Simulation summary

crystal & space group & case & method & remark & result \\
\hline
the aqueous cleavage of the Si-N bond of Si(CH3)2(NH2)-NHSiH3 (a cluster model of SiCN) by OH⁻ & - & 3 further explicit waters, etchant at 1 mol/L, associative path & LC-ωPBE-D3(BJ)/SMD//B3LYP-D4 & this method missed its lab check & relative Gibbs energy of the pre-reactive complex (25 °C, separated reactants as zero) 35.7 kJ/mol; ΔG‡(TS1) vs. separated reactants (Si–O formation, 25 °C) 78.4 kJ/mol; free energy ΔG of the reaction intermediate referenced to infinitely separated reactants (adduct, 25 °C) 74.0 kJ/mol; free energy of the second transition state (Si–N bond breaking and hydrogen transfer) with respect to the isolated reactants at 25 °C 90.2 kJ/mol; Gibbs free energy change from the separated reactants to the product complex at 25 °C -6.4 kJ/mol \\
alpha-quartz SiO$_2$ & - & Ge$_\text{Si}$-C$_\text{O}$ pair, charge 0, spin 1, about C1 symmetry, nucleus: O with 1 Si at 1.60 Å and 1 Ge at 1.74 Å, 2.93 Å from the atom with the most spin & r2SCAN on HSE06 geometries & in a test radical the isotropic part was over 25% off the all-electron value & a$_{iso}$(¹⁷O) -5.20 MHz; ¹⁷O anisotropic hfi parameter (A∥ − a)/2 -1.47 MHz \\
gas-phase release of a singly charged hydrogen cation from SiHCl$_2$I⁺ to form SiCl$_2$I & - & - & ωB97M-V//ωB97X-D3(BJ) & not checked against measurements & E$_{diss}$ at 0 K 7.56 eV \\
monoclinic (P21/c) HfO2 with Ti on 6.25% of the cation sites & - & clamped to the polar phase's (001) plane at +1% biaxial strain, in its own lowest orientation, one quasi-random Hf30Ti2O64 cell & DFT (LDA) & not checked against measurements & min(a$_{pc}$, b$_{pc}$, c$_{pc}$) 5.008 Å; middle pseudocubic lattice parameter 5.157 Å; longest edge of the pseudocubic cell 5.222 Å \\
Ru(0001) with one hcp-bound O atom per four top-layer Ru atoms (2×2 periodicity) & - & C atom (bonded to H and 2 N; C-N 1.34 Å) of intact adsorbed 1,2,4-triazole, 0.99 nm⁻² coverage & PBEsol ΔSCF on r2SCAN+rVV10 geometries & its lab check passed, but had no case like this & C 1s binding energy (referenced to the Fermi level, calibrated to one measured line) 285.52 eV \\
H_i in a-In-Ga-Zn-O (In:Ga:Zn = 2:2:1) & - & N = 168 atoms, sample 1 & r2SCAN + transition-state theory & a learned potential made the glass; not checked against measurements & kinetic isotope effect for diffusion, D$_H$/D$_D$, at 100 °C 1.8; kinetic isotope effect for diffusion, D$_H$/D$_D$, at 200 °C 1.8; kinetic isotope effect for diffusion, D$_H$/D$_D$, at 300 °C 1.8; kinetic isotope effect for diffusion, D$_H$/D$_D$, at 400 °C 1.7 \\
diamond cubic Si & Fd-3m & vacancy of Si next to a vacancy of Si, charge +1, spin 1/2, about C2h symmetry, nucleus: Si with 4 Si at 2.35 to 2.37 Å, 3.8 Å from the atom with the most spin, mean of 2 alike & hybrid DFT (HSE06) & the ground state is unsure; not the lowest state that a search found; the isotropic part lacks core polarization & ²⁹Si isotropic hyperfine coupling constant -20.1 MHz; axial spin-dipolar term b of the ²⁹Si A-tensor (A∥ = a$_{iso}$ + 2b) -2.58 MHz \\
interstitial hydrogen near the interfaces of a HfO$_2$/SiO$_2$ bilayer dielectric on Si(001) & - & SiO$_2$ on the top face of Si(001), in the amorphous SiO$_2$ 0.2 Å from interface 1, 2-fold Si-coordinated at charge +1, 1-fold at charge -1 & hybrid DFT (HSE06) & one site in one model; a metastable level; this method missed its lab check & Fermi energy relative to the Si VBM at which charge states 0 and -1 are equally stable 0.66 eV; trap level depth E$_c$ − E$_t$ for the 0/-1 transition, relative to E$_c$ of silicon 0.46 eV; (0/-1) charge transition level above the a-SiO$_2$ VBM 4.61 eV; energy from the 0/-1 transition level up to the amorphous SiO$_2$ CBM 2.87 eV; (0/-1) charge transition level above the a-HfO$_2$ VBM 3.86 eV; energy from the 0/-1 transition level up to the amorphous HfO$_2$ CBM 1.69 eV \\
CoSi$_2$(110) with a mixed Co/Si surface termination, covered by an acac adlayer & - & 1.21 nm² cell, acac: acetylacetonate & rev-vdW-DF2 & - & work function Φ at 0.8 nm⁻² 4.60 eV; average net Bader charge on each adsorbate at 0.8 nm^-2 -2.19 e; work function Φ at 1.6 nm⁻² 4.44 eV; average net Bader charge on each adsorbate at 1.6 nm^-2 -2.73 e; work function Φ at 2.5 nm⁻² 3.94 eV; average net Bader charge on each adsorbate at 2.5 nm^-2 -2.25 e \\
InGaZnO4 & P2/m & Hf on In's site next to Zn on Ga's site, with its cations ordered, in its lowest form at each charge & DD-r2SCAN & not checked against measurements & relaxation volume at charge +1, Fermi level at the top of the valence band 4.2 Å³; ΔV$_{rel}$ (q = +1, E$_F$ = E$_C$) 7.9 Å³ \\
gas-phase dissociation SnMe2(NH2) → SnMe(NH2) + CH3 & - & - & ωB97M-V//ωB97X-D3(BJ) & not checked against measurements & BDE(0 K) 1.23 eV \\
wurtzite AlN co-doped with Ca (8.33% of cation sites) and Hf (8.33% of cation sites) & - & (0001) thin film under +2% biaxial strain, one quasirandom Al$_{40}$Ca$_4$Hf$_4$N$_{48}$ supercell, monodomain state & DFT (PBEsol) & not checked against measurements & elastic stiffness coefficient c11 (Voigt notation) 287 GPa; elastic stiffness coefficient c12 (Voigt notation) 117 GPa; elastic stiffness coefficient c13 (Voigt notation) 112 GPa; elastic stiffness coefficient c33 (Voigt notation) 217 GPa; elastic stiffness coefficient c44 (Voigt notation) 103 GPa \\